Simulation summary

Within PET-OMAD-S (machine-learned potential), Au2ZnSnSe4 (Aem2) is found to have a highest phonon frequency at q = 0 for the cell used in the calculation of 227.4 cm⁻¹ and a relative energy E$_{rel}$ (reference: I$\bar{4}$ ordering) of 43.85 meV atom⁻¹. InGaN2 (Cm) (-4.5% uniaxial strain along [001]) was studied in PBEsol, where its m$_{h}$* (harmonic average over directions) equals 0.180 m0, its strain-induced change in total energy equals 17.24 meV atom⁻¹ and its uniaxial normal stress (compression negative) equals -8.796 GPa.